Computed values

reaction Rh(MeCp)(chd)* → Rh(cyclo[CH2CHCHCHCHCH])(MeCp)* + H* on Rh(111) precovered with 7.6 O per nm², 1.57 nm² cell, chd: 1,3-cyclohexadiene | harmonic transition-state theory on RPBE//rev-vdW-DF2 (remark: the layer has a lower arrangement that the search missed; the layer rearranges into a higher form than its reference, and a lower one may exist; the search may have missed a lower arrangement of the layer; any barrier to entering the layer is left out; may be too fast, as any rise to the separated fragments isn't counted) | decadic logarithm of the reactive sticking coefficient at 300 °C in the absence of blocking by the layer: -12.7